According to DFT-r2SCAN, the complex formed by C in an interstitial position and H in an interstitial position (Cᵢ–Hᵢ) in diamond cubic silicon (Fd3̄m, #227) (charge 0, C1 symmetry, local vibrational mode: the 2nd highest of 7, a bend or wag of H across its bond to C) has a change in harmonic wavenumber when the defect's carbon-12 atom is replaced by carbon-13 of -3.2 1/cm.
At the ωB97M-V//r²SCAN+rVV10 level, tricarbonyl(trimethylenemethane)ruthenium adsorbed on a full inhibitor layer of 3-hexyne (bound by hexyne + H* → C6H11*; 2.5 per nm²), less one molecule per cell, on amorphous HfO₂ film surface with an areal OH density of 6.7/nm² (cell footprint 1.19 nm²) (remark: not checked against measurements; one patch of a glass that a learned potential made) shows a molecular ΔE_ads (negative for binding) of -0.88 eV.
According to DFT-HSE06, NbRhSi (Pnma) (r2SCAN structure, axes b < a < c) has an a-axis ρ₀λ figure of merit in the constant-mean-free-path approximation of 65.1 ×10⁻¹⁶ Ω m², a resistivity–mean free path product for transport along b, constant-λ approximation of 44.4 ×10⁻¹⁶ Ω m², a ρ₀λ product along c (constant mean free path approximation) of 58.1 ×10⁻¹⁶ Ω m² and a ρ×λ figure of merit (constant mean free path, from the isotropic average of the conductivity tensor) of 54.5 ×10⁻¹⁶ Ω m².
According to HSE06+rVV10 on r²SCAN+rVV10 geometries, In single atom + V_Se(top) in free-standing 1T-HfSe₂ monolayer (adsorbed from above, 47-atom sheet supercell) (remark: the spin state depends on the k-mesh) has a top filled electronic level, measured from the vacuum level on the side where the atom sits of -4.89 eV and a lowest unoccupied level relative to vacuum on the atom side of -4.64 eV.